RuSrSi3 (I4mm), substitutional arsenic impurity at the silicon site (4-fold site), 1 out of 27 by HSE06 → substitutional energy -0.24 eV
kyanite (Al2SiO5), substitutional silver impurity at the aluminum site (site 4 of 4), 1 out of 8 by r²SCAN → substitutional energy 9.82 eV
Pt5Rh6Ta (Cmmm), substitutional silver impurity at the platinum site (site 2 of 3), 1 out of 15 by PBEsol → substitutional energy 1.28 eV
Al2Sr3O6 (I4/mmm), substitutional sulfur impurity at the oxygen site (next to 2 Al), 1 out of 24 by MACE-MPA-0+D3(BJ) (machine-learned potential) → substitutional energy 4.50 eV